Cu3N (Pm-3m), V substituting for Cu, 1 in 24 / r²SCAN+rVV10 (remark: doubtful: the moment doesn't fit the electron count, so bands are partly filled on this k-mesh) / net spin magnetisation per cell: 2.741 μ_B / max. atomic spin moment ms: 1.711 μ_B
HgRhF6 (R-3, rhombohedral), neutral Hg vacancy defect (Vac_Hg), supercell of 32 atoms / LDA / net spin magnetisation per cell: 6 μ_B / max. atomic spin moment ms: 0.938 μ_B
r-BN (R3m), Si substituting for N, 1 in 32 / r2SCAN / net spin magnetisation per cell: 1 μ_B / max. atomic spin moment ms: 0.140 μ_B
FeRh2Se4 (P-1, triclinic), Fe-site Al (Al_Fe), sublattice concentration 1/4 / r2SCAN (remark: doubtful: the moment doesn't fit the electron count, so bands are partly filled on this k-mesh) / net spin magnetisation per cell: 3.513 μ_B / max. atomic spin moment ms: 3.258 μ_B
Sc6IrO12 (R-3, rhombohedral), neutral H interstitial (H_i), supercell of 38 atoms / r²SCAN+rVV10 / net spin magnetisation per cell: 5 μ_B / max. atomic spin moment ms: 1.309 μ_B
4M-yttrium selenide fluoride, Se-site Sb (Sb_Se) (site 4 of 4), sublattice concentration 1/16 / PBEsol (remark: doubtful) / net spin magnetisation per cell: 0.333 μ_B / max. atomic spin moment ms: 0.126 μ_B
K2FeO6I (Fm-3m, cubic), neutral Fe vacancy defect (Vac_Fe), supercell of 40 atoms / r²SCAN-L (remark: not the ground state) / net spin magnetisation per cell: 17.97 μ_B / max. atomic spin moment ms: 3.913 μ_B
cubic pyrochlore calcium pyroniobate, Ca-site Y (Y_Ca), sublattice concentration 1/8 / r2SCAN (remark: doubtful: the moment doesn't fit the electron count, so bands are partly filled on this k-mesh) / net spin magnetisation per cell: 0.788 μ_B / max. atomic spin moment ms: 0.204 μ_B
CsNiC2N2Br (I4/mmm, tetragonal), neutral Ni-on-Br antisite (Ni_Br), supercell of 28 atoms / PBEsol+SOC (remark: doubtful: the moment doesn't fit the electron count, so bands are partly filled on this k-mesh) / net spin magnetisation per cell: 4.426 μ_B / max. atomic spin moment ms: 1.409 μ_B / maximum absolute local orbital moment: 0.805 μ_B
SrBi2O4 (C2/m), Pd substituting for Bi (site 2 of 2), 12.5% Pd / r2SCAN / net spin magnetisation per cell: 1 μ_B / max. atomic spin moment ms: 0.397 μ_B
LN-type zinc metatitanate, Zn-site In (In_Zn), sublattice concentration 1/8 / PBEsol / net spin magnetisation per cell: 0.994 μ_B / max. atomic spin moment ms: 0.108 μ_B
β-cristobalite silicon(IV) oxide (I-42d, tetragonal), Si-site Bi (Bi_Si), 12.5% Bi doping / PBEsol / net spin magnetisation per cell: 1 μ_B / max. atomic spin moment ms: 0.156 μ_B